1. DyTb2Li3S6 [C2/m]: r2SCAN meta-GGA distance to the next valence band 0.08 eV
2. LaH2Br [R-3m]: r2SCAN+rVV10 distance to the next valence band 1.07 eV
3. CsThBS4 [P21/m]: r2SCAN+rVV10 distance to the next valence band 0.03 eV
4. NbCs2SeS2 [C2/m]: r2SCAN+rVV10 distance to the next valence band 1.42 eV
5. Sc2Te3O9 [P21/c]: r2SCAN meta-GGA distance to the next valence band 0.00 eV
6. InGeBr3 [Cmcm]: r2SCAN+rVV10 distance to the next valence band 0.10 eV
7. Hg3In2S6 [R3]: r2SCAN+rVV10 distance to the next valence band 0.00 eV
8. RhPbCsCl6 [P312]: r2SCAN+rVV10 distance to the next valence band 0.35 eV
9. SnAuYSeS2 [Cmcm]: r2SCAN+rVV10 distance to the next valence band 0.43 eV
10. VLiNa2S4 [Pmn21]: r2SCAN meta-GGA distance to the next valence band 0.15 eV
11. Li6Pt2O7 [P-1]: r2SCAN meta-GGA distance to the next valence band 0.12 eV
12. Zn2MgS3 [Imm2]: r2SCAN meta-GGA distance to the next valence band 0.00 eV
13. InZnSbF6 [P3]: r2SCAN+rVV10 distance to the next valence band 1.81 eV
14. ScYCs2Te4 [P2/m]: r2SCAN+rVV10 distance to the next valence band 0.00 eV
15. CsMoO2F3 [Imma]: r2SCAN meta-GGA distance to the next valence band 0.14 eV
16. LaScP2O8 [P-3m1]: r2SCAN meta-GGA distance to the next valence band 0.12 eV
17. Rb2Mo3O10 [C2/c]: r2SCAN meta-GGA distance to the next valence band 0.00 eV
18. In2ClF [P21/m]: r2SCAN+rVV10 distance to the next valence band 1.82 eV
19. NaSm3Ti2Sb2O14 [C2/m]: r2SCAN meta-GGA distance to the next valence band 0.00 eV
20. FeMg2H6 [Fm-3m]: r2SCAN meta-GGA distance to the next valence band 0.00 eV
21. LiAgN2O6 [C2/c]: r2SCAN meta-GGA distance to the next valence band 0.09 eV
22. AcRbF4 [P4/mmm]: r2SCAN meta-GGA distance to the next valence band 0.10 eV
23. NbK3Se4 [Pnma]: r2SCAN+rVV10 distance to the next valence band 0.09 eV
24. C15H12O7 [P-1]: r2SCAN+rVV10 distance to the next valence band 0.05 eV